DFT results

| Compound | Space group | Method | Result |
|---|---|---|---|
| rhombohedral SbSiTe3 | R-3, No. 148 | r2SCAN+rVV10 | hydrogenic acceptor binding energy 15.6 meV; orbit radius of an acceptor-bound hole in the hydrogenic model 14.5 angstrom; ionisation energy of a hydrogen-like donor 2.8 meV; hydrogenic donor radius 90.4 angstrom; static permittivity εs in the screened Coulomb potential of a point charge 29.4 |
| trigonal Ca2Bi2Se5 | P-3m1, No. 164 | r2SCAN+rVV10 | hydrogenic acceptor binding energy 15.6 meV; orbit radius of an acceptor-bound hole in the hydrogenic model 18.4 angstrom; ionisation energy of a hydrogen-like donor 7.6 meV; hydrogenic donor radius 37.5 angstrom; static permittivity εs in the screened Coulomb potential of a point charge 25.7 |
| CdGaSbS | Pmn21 | r2SCAN+rVV10 | hydrogenic acceptor binding energy 45.7 meV; orbit radius of an acceptor-bound hole in the hydrogenic model 11.4 angstrom; ionisation energy of a hydrogen-like donor 7.6 meV; hydrogenic donor radius 76.4 angstrom; static permittivity εs in the screened Coulomb potential of a point charge 12.4 |
| Mg3ZnO4 | Pm-3m | r2SCAN | hydrogenic acceptor binding energy 232.6 meV; orbit radius of an acceptor-bound hole in the hydrogenic model 2.6 angstrom; ionisation energy of a hydrogen-like donor 36.0 meV; hydrogenic donor radius 16.2 angstrom; static permittivity εs in the screened Coulomb potential of a point charge 12.2 |
| GaGeS3 | P-31m | r2SCAN+rVV10 | hydrogenic acceptor binding energy 155.4 meV; orbit radius of an acceptor-bound hole in the hydrogenic model 3.6 angstrom; ionisation energy of a hydrogen-like donor 19.3 meV; hydrogenic donor radius 30.1 angstrom; static permittivity εs in the screened Coulomb potential of a point charge 12.7 |
| triclinic CaGe7P10 | P1, No. 1 | r2SCAN | hydrogenic acceptor binding energy 58.1 meV; orbit radius of an acceptor-bound hole in the hydrogenic model 7.0 angstrom; ionisation energy of a hydrogen-like donor 33.1 meV; hydrogenic donor radius 12.4 angstrom; static permittivity εs in the screened Coulomb potential of a point charge 17.0 |
| Mg2Si | Fm-3m | r2SCAN | hydrogenic acceptor binding energy 15.5 meV; orbit radius of an acceptor-bound hole in the hydrogenic model 23.7 angstrom; ionisation energy of a hydrogen-like donor 10.2 meV; hydrogenic donor radius 35.7 angstrom; static permittivity εs in the screened Coulomb potential of a point charge 19.5 |
| anti-Ruddlesden-Popper Sr4P2O | - | r2SCAN+rVV10 | hydrogenic acceptor binding energy 53.8 meV; orbit radius of an acceptor-bound hole in the hydrogenic model 4.4 angstrom; ionisation energy of a hydrogen-like donor 5.7 meV; hydrogenic donor radius 38.1 angstrom; static permittivity εs in the screened Coulomb potential of a point charge 32.4 |
| monoclinic Bi3AlS6 | P21/m, No. 11 | r2SCAN+rVV10 | hydrogenic acceptor binding energy 17.1 meV; orbit radius of an acceptor-bound hole in the hydrogenic model 12.8 angstrom; static permittivity εs in the screened Coulomb potential of a point charge 33.7 |